DFT results

Re (P63/mmc), Co impurity by RPBE on r2SCAN geometries (remark: the same calculation in r2SCAN missed its lab check on differences between solutes) -> activation energy for vacancy-mediated diffusion at equilibrium, referenced to the most stable site 4.90 eV